Simulation summary

Compound  Symmetry  Method  Remark  Result
tetragonal InSn7 intermetallic  I-42m  PET-OMAD-S (machine-learned potential)  -  elastic constant C11 80.17 GPa; elastic constant C12 41.72 GPa; elastic constant C13 31.46 GPa; elastic constant C33 98.30 GPa; elastic constant C44 14.56 GPa
tetragonal lanthanum scandium silicide (LaSc2Si3)  P4/mmm  GGA-PBEsol  doubtful: the cell is unstable against strain in DFT  elastic constant C11 62.20 GPa; elastic constant C12 134.2 GPa; elastic constant C13 58.04 GPa; elastic constant C33 134.8 GPa; elastic constant C44 15.36 GPa
rhombohedral Ge2MoSiO6  R3  rVV10  doubtful: the cell is unstable against strain in DFT  elastic constant C11 127.7 GPa; elastic constant C12 140.0 GPa; elastic constant C13 18.01 GPa; elastic constant C33 31.67 GPa; elastic constant C44 7.57 GPa
tetragonal GdScCu2O2Te2  P4mm  MACE-MPA-0 (machine-learned potential)  -  elastic constant C11 129.6 GPa; elastic constant C12 36.50 GPa; elastic constant C13 45.95 GPa; elastic constant C33 91.74 GPa; elastic constant C44 -16.30 GPa
tetragonal potassium calcium antimonide (KCa4Sb3)  P4/mmm  GGA-PBEsol  -  elastic constant C11 40.64 GPa; elastic constant C12 8.73 GPa; elastic constant C13 2.98 GPa; elastic constant C33 19.33 GPa; elastic constant C44 -3.92 GPa
Ag2CuSbTe4  I-42m  PET-OMat-S (machine-learned potential)  -  elastic constant C11 52.08 GPa; elastic constant C12 37.21 GPa; elastic constant C13 39.97 GPa; elastic constant C33 49.49 GPa; elastic constant C44 12.48 GPa
tetragonal Ag2NiAl3 intermetallic  P4/mmm  SevenNet-0 (machine-learned potential)  doubtful: it relaxed to a cell whose proportions differ from the given one's by over 8%  elastic constant C11 140.7 GPa; elastic constant C12 105.2 GPa; elastic constant C13 89.01 GPa; elastic constant C33 124.9 GPa; elastic constant C44 -6.07 GPa
rhombohedral NaH3N3C3O3Cl  R3m  MACE-MPA-0 (machine-learned potential)  -  elastic constant C11 35.74 GPa; elastic constant C12 38.56 GPa; elastic constant C13 12.59 GPa; elastic constant C33 27.69 GPa; elastic constant C44 1.00 GPa
tetragonal MgZr2Rh3 intermetallic  P4/mmm  PET-OMat-S (machine-learned potential)  -  elastic constant C11 155.7 GPa; elastic constant C12 158.4 GPa; elastic constant C13 96.14 GPa; elastic constant C33 204.8 GPa; elastic constant C44 49.39 GPa
rhombohedral strontium iron fluoride (SrFeF6)  R-3  CHGNet 0.3.0 (machine-learned potential)  -  elastic constant C11 24.43 GPa; elastic constant C12 16.22 GPa; elastic constant C13 15.16 GPa; elastic constant C33 35.93 GPa; elastic constant C44 12.94 GPa
Ni3Co2Cu  P-3m1  PET-OMat-S (machine-learned potential)  doubtful: the cell is unstable against strain in DFT  elastic constant C11 299.6 GPa; elastic constant C12 156.3 GPa; elastic constant C13 92.65 GPa; elastic constant C33 360.5 GPa; elastic constant C44 17.52 GPa
rhombohedral barium cobalt silicide (Ba2CoSi)  R3m  PET-OMat-S (machine-learned potential)  -  elastic constant C11 41.53 GPa; elastic constant C12 19.53 GPa; elastic constant C13 0.16 GPa; elastic constant C33 -0.43 GPa; elastic constant C44 -0.17 GPa
Pd5GeSi4  P4/mmm  PET-MAD-S 1.6 (machine-learned potential)  -  elastic constant C11 159.2 GPa; elastic constant C12 117.5 GPa; elastic constant C13 119.5 GPa; elastic constant C33 172.6 GPa; elastic constant C44 -3.46 GPa
trigonal potassium iridium sulfide (KIrS2)  P3m1  GGA-PBEsol  doubtful: the cell is unstable against strain in DFT  elastic constant C11 148.0 GPa; elastic constant C12 54.11 GPa; elastic constant C13 40.03 GPa; elastic constant C33 103.7 GPa; elastic constant C44 -25.64 GPa
Mg3Pt2Ag  P4/mmm  SevenNet-l3i5 (machine-learned potential)  -  elastic constant C11 81.65 GPa; elastic constant C12 83.48 GPa; elastic constant C13 81.01 GPa; elastic constant C33 104.0 GPa; elastic constant C44 40.01 GPa
YLuCuO2  I4mm  MACE-MPA-0 (machine-learned potential)  -  elastic constant C11 105.7 GPa; elastic constant C12 33.10 GPa; elastic constant C13 14.46 GPa; elastic constant C33 48.90 GPa; elastic constant C44 -8.57 GPa
tetragonal Na2TlPSe4  I-42m  DFT-LDA  doubtful: the cell is unstable against strain in DFT  elastic constant C11 50.50 GPa; elastic constant C12 22.06 GPa; elastic constant C13 16.48 GPa; elastic constant C33 32.47 GPa; elastic constant C44 -3.40 GPa
tetragonal EuIn2O4I  P4/mmm  MACE-MPA-0 (machine-learned potential)  doubtful: the cell is unstable against strain in DFT  elastic constant C11 156.7 GPa; elastic constant C12 58.58 GPa; elastic constant C13 24.12 GPa; elastic constant C33 86.50 GPa; elastic constant C44 -27.03 GPa
tetragonal Ti2AuAg3 intermetallic  P4mm  PET-OMat-S (machine-learned potential)  -  elastic constant C11 128.5 GPa; elastic constant C12 136.4 GPa; elastic constant C13 87.58 GPa; elastic constant C33 203.1 GPa; elastic constant C44 62.98 GPa
tetragonal NaMg4SbBi2  P4/mmm  SevenNet-l3i5 (machine-learned potential)  doubtful: the cell is unstable against strain in DFT  elastic constant C11 29.50 GPa; elastic constant C12 13.08 GPa; elastic constant C13 14.44 GPa; elastic constant C33 31.03 GPa; elastic constant C44 -34.66 GPa
La3FeBi  R3m  MACE-MPA-0 (machine-learned potential)  -  elastic constant C11 64.51 GPa; elastic constant C12 52.40 GPa; elastic constant C13 28.70 GPa; elastic constant C33 75.85 GPa; elastic constant C44 8.97 GPa
tetragonal HfPdCuGa2 intermetallic  I-4m2  GGA-PBEsol  doubtful: the cell is unstable against strain in DFT  elastic constant C11 113.0 GPa; elastic constant C12 180.4 GPa; elastic constant C13 129.2 GPa; elastic constant C33 198.0 GPa; elastic constant C44 51.82 GPa
tetragonal CaZnCN  P4/nmm  MACE-MPA-0 (machine-learned potential)  -  elastic constant C11 176.3 GPa; elastic constant C12 62.52 GPa; elastic constant C13 53.48 GPa; elastic constant C33 229.6 GPa; elastic constant C44 -42.31 GPa
cubic Cu3Ni intermetallic  Fm-3m  GGA-PBEsol  doubtful: the cell is unstable against strain in DFT  elastic constant C11 166.5 GPa; elastic constant C12 186.0 GPa; elastic constant C44 132.5 GPa